Crystal, System, Theory, Remark, Result
Si(111) with one F bonded to every outermost Si atom, "etch step (*Si)SiF3 + Br(g) → *Si• + SiBrF3(g) (Br• breaking the last Si-Si back bond; once the site has reacted with 2 F2), 1.15 nm² slab cell", HSE06-D3(BJ)//r2SCAN+rVV10 with a CCSD(T) cluster correction, this method missed its lab check on barriers; an adsorbed atom starts beneath the surface; its electronic state is in doubt; semilocal DFT tends to lower or remove radicals' barriers; without the halogen atom's spin-orbit coupling, transition-state energy (relative to the separated reactants) 0.48 eV
a-C:H with a hydrogen content of 36 at.% (simulation cell C96H54), "reaction C-C + HBr → C-Br + H-C of one molecule with one C-C bond, at one representative 1.58 Å bond, attacked C coordinated to 2 H and 2 C, leaving C coordinated to 1 H and 3 C at 101°, 106° and 113° to that bond", r2SCAN on r2SCAN+rVV10 geometries, "barely checked against measurements; the glass is a bond-switching model; probably about 0.2 eV too low, to judge by coupled cluster on molecules; the highest of 2 saddles", transition-state energy (relative to the free gas and the empty glass) 2.85 eV; activation barrier (from the molecule's lowest state beside the bond) 1.69 eV
Cl-covered Ge(001)-2×1, "reaction SiH2(g) + Cl* → SiH2Cl* (insertion in a surface bond) at a surface Ge atom, in-plane supercell area 2.56 nm²", RPBE//r2SCAN+rVV10, not checked against measurements; a barrierless path may exist; a lower path may exist; a structure isn't fully relaxed; other bonds change too, transition-state energy (relative to the separated reactants) -0.23 eV
Al2SiO5 with an amorphous structure, "reaction Si-O + HCl → Si-Cl + H-O of one molecule with one Si-O bond, a single typical 1.61 Å bond between the attacked Si (bound to 4 O) and the leaving O (bound to 2 Si, bond angle 144°)", rev-vdW-DF2 on r2SCAN+rVV10 geometries, "barely checked against measurements; a learned potential made the glass; other bonds change too; probably about 0.2 eV too low, to judge by coupled cluster on molecules; the search is unsure in glasses with a metal; includes a lasting rearrangement of the glass", transition-state energy (relative to the free gas and the empty glass) 2.22 eV
amorphous La2O3, "reaction La-O + H2 → La-H + H-O of one molecule with one La-O bond, at one 2.39 Å bond picked for a low transition state and for a low product, with the attacked La bonded to 6 O, and the leaving O to 3 La at angles of 105° and 106° to the bond", PBE0-D3(BJ) on r2SCAN+rVV10 geometries, "barely checked against measurements; a learned potential made the glass; probably about 0.2 eV too low, to judge by coupled cluster on molecules; the search is unsure in glasses with a metal; the attacked bond doesn't fully break", transition-state energy (relative to the free gas and the empty glass) 0.16 eV; activation barrier (from the molecule's lowest state beside the bond) 0.11 eV
LaAlO3 with an amorphous structure, "reaction La-O + CH3OH → La-OCH3 + H-O of one molecule with one La-O bond, attack at the La of one LaO7 unit, on a typical 2.33 Å bond whose leaving O is linked to 1 Al and 2 La at 98° and 131° to it", PBE0-D3(BJ) on r2SCAN+rVV10 geometries, "barely checked against measurements; a learned potential made the glass; other bonds change too; probably about 0.2 eV too low, to judge by coupled cluster on molecules; the search is unsure in glasses with a metal; the attacked bond doesn't fully break; includes a lasting rearrangement of the glass; a higher saddle may lie on the way", transition-state energy (relative to the free gas and the empty glass) 1.75 eV
amorphous SiO2 of low density, "reaction Si-O + NH3 → Si-NH2 + H-O of one molecule with one Si-O bond, lowest found in a search over such bonds", rev-vdW-DF2 on r2SCAN+rVV10 geometries, "barely checked against measurements; the glass is a bond-switching model; probably about 0.2 eV too low, to judge by coupled cluster on molecules", transition-state energy (relative to the free gas and the empty glass) 0.58 eV
borophosphosilicate glass with three B and two P to 14 Si (modelled as Si28B6P4O75), "reaction Si-O + HBr → Si-Br + H-O of one molecule with one Si-O bond, at one 1.6 Å bond picked for a low product, with the attacked Si bonded to 4 O, and the leaving O to 1 B and 1 Si at an angle of 140° to the bond", rev-vdW-DF2 on r2SCAN+rVV10 geometries, "barely checked against measurements; the glass is a bond-switching model; probably about 0.2 eV too low, to judge by coupled cluster on molecules", transition-state energy (relative to the free gas and the empty glass) 1.43 eV; activation barrier (from the molecule's lowest state beside the bond) 1.67 eV